Simulation summary

According to r2SCAN, HoCrO$_{3}$ (holmium chromite) (No. 62) has a shear modulus of 108 GPa and a Young's modulus of 277 GPa. At the derived from DFT (r2SCAN) level, Cs$_{2}$Sr$_{3}$Br$_{8}$ (No. 12) shows a band gap of the r2SCAN run from which G0W0 starts of 5.16 eV. According to r2SCAN+rVV10, a (001) slab of ordered Mg$_{0.5}$Zn$_{0.5}$Se (No. 115) has a surface energy of 0.7 J/m2. At the r2SCAN level, ScFeSi$_{2}$ (No. 64) (remark: the magnetic order is undecided) shows a largest atomic moment of 1.84 μB, a magnetisation of 0.01 T, a size of the spin polarisation at Fermi level of 11 % and a lead of parallel spins over the best other order of -11 meV per magnetic atom. At the r2SCAN level, Hf$_{2}$AlSi$_{2}$ (No. 71) shows a shear modulus of 88 GPa and a Young's modulus of 221 GPa. According to r2SCAN, Ni5O4(AsO4)2 (P-1) has a density of 5.24 g/cm³, an energy above competing phases of 29 meV/atom, a cohesive energy of 4.48 eV/atom and a states at Fermi level of 0.25 per eV per atom. According to r2SCAN+U, ScMoO2 (C2/c) has a density of 5.14 g/cm³ and an energy above competing phases of 277 meV/atom. At the r2SCAN level, LiTlO2 (I41/amd) shows a net magnetic moment of 0.0 μB/atom. At the r2SCAN level, the (01-12) surface of Au2ZnGa2 (P-3m1) shows a surface energy of 0.7 J/m2. At the r2SCAN level, Pb4Zr3TiO12 (Pm) shows a volume of 14 Å³/atom. At the HSE06 level, YBO$_{3}$ (yttrium borate) (No. 62) shows a formation energy of -3.2 eV/atom. At the G0W0@r2SCAN level, TlSmS$_{2}$ (No. 166) (remark: 4f levels left out) shows a least direct gap by G0W0 from r2SCAN of 3.60 eV and an excess of the least direct gap over the band gap by G0W0 from r2SCAN of 0.85 eV. At the r2SCAN level, LiAlSi (No. 216) shows a formation energy of -0.3 eV/atom. At the r2SCAN level, HfFeSb (Pnma) shows a largest atomic moment of 2.05 μB, a magnetisation of 0.00 T, a size of the spin polarisation at Fermi level of 0.00 % and a lead of parallel spins over the best other order of -81 meV per magnetic atom. According to r2SCAN, a (001) slab of YZr$_{2}$N$_{3}$ (No. 139) has a surface energy of 1.4 J/m2. According to r2SCAN, CsCl-type cobalt monosilicide (No. 221) has a volume of 11 Å³/atom. According to r2SCAN, a (311) slab of MnNi$_{2}$ (No. 65) has a surface energy of 2.1 J/m2. At the r2SCAN level, In$_{2}$GeS (No. 122) shows a formation energy of -0.3 eV/atom. At the r2SCAN level, a (100) slab of In$_{2}$Sn$_{3}$S$_{7}$ (No. 11) shows a surface energy of 0.2 J/m2. According to r2SCAN, Ba$_{2}$In$_{7}$ (No. 164) has a formation energy of -0.5 eV/atom. At the diffusion Monte Carlo on cohesion (with LDA's fixed nodes) level, MgSiO$_{3}$ (magnesium metasilicate) (No. 60) shows a cohesive energy by diffusion Monte Carlo of 6.07 eV per atom. According to r2SCAN, a (103) slab of Ni$_{7}$AlAs$_{2}$ (No. 139) (non-spin-polarized) has a surface energy of 1.6 J/m2. According to r2SCAN+U, Y$_{2}$W$_{2}$O$_{7}$ (No. 12) (remark: the magnetic order is undecided) has a net magnetic moment of 0.0 μB/atom. At the r2SCAN level, a (11-22) slab of Mn5Si3-type Zr$_{5}$Si$_{3}$ (No. 193) shows a surface energy of 1.9 J/m2. According to r2SCAN, Ba$_{2}$IrN$_{2}$ (No. 139) has a density of 7.28 g/cm³, an energy above competing phases of 33 meV/atom, a cohesive energy of 4.80 eV/atom and a states at Fermi level of 0.59 per eV per atom. At the r2SCAN level, Ba3Ni2O6 (I4/mmm) shows a calculated band gap of 0.0 eV. According to r2SCAN+U, MgZnNiMnTi$_{4}$O$_{12}$ (No. 1) has a formation energy of -2.8 eV/atom. According to r2SCAN, Tl$_{3}$AlF$_{6}$ (thallium hexafluoroaluminate) (No. 148) has a shear modulus of 5 GPa and a Young's modulus of 15 GPa. At the PBEsol+DMFT at 600 K with U = 3 eV level, KCrF$_{3}$ (potassium chromium trifluoride) (No. 12) (u: 3.0, double counting: following, bands: pbesol, kelvin: 600) shows a magnetic ions' share of the states at the poorer edge of the gap by DMFT, taken as 0 if there is no gap or a wide band sets it of 91 %. According to r2SCAN, TaWO$_{5}$ (No. 2) has a net magnetic moment of 0.0 μB/atom. According to diffusion Monte Carlo on cohesion (with LDA's fixed nodes, against r2SCAN), KAlSi$_{3}$O$_{8}$ (No. 2) has a correction by diffusion Monte Carlo to the cohesive energy of 0.08 eV per atom. At the r2SCAN level, a (210) slab of SrCaSn (No. 62) shows a surface energy of 0.7 J/m2.